Q: What does rev-vdW-DF2 give for GeGaSbS4 (R3m, rhombohedral)?
A: The ΔEf is -0.43 eV atom⁻¹.

Q: What does PBE give for NiIrSi4 (P4/mmm, tetragonal)?
A: The ΔEf is -0.44 eV atom⁻¹.

Task: estimate the revPBE result for NiRu3Si8 (Cmmm, orthorhombic) (remark: doubtful: it relaxed to a cell whose proportions differ from the given one's by over 8%).
Answer: ΔEf -0.24 eV atom⁻¹

Q: What does r2SCAN give for B2 ZnTi (remark: doubtful: it includes the strain energy of another functional's geometry)?
A: The ΔEf is -0.23 eV atom⁻¹.

Q: What does PBE give for MnFeSb2O6 (Cm)?
A: The ΔEf is -1.27 eV atom⁻¹.

Task: estimate the PBE+D3(BJ) result for Sn3SSe5 (P3m1, trigonal).
Answer: ΔEf -0.40 eV atom⁻¹

Task: estimate the PBE result for NiSc3B2C2 (C2/m, monoclinic).
Answer: ΔEf -0.36 eV atom⁻¹

Task: estimate the PW91 result for Sn2CGe (R3m, rhombohedral) (remark: doubtful: it includes the strain energy of another functional's geometry).
Answer: ΔEf 0.64 eV atom⁻¹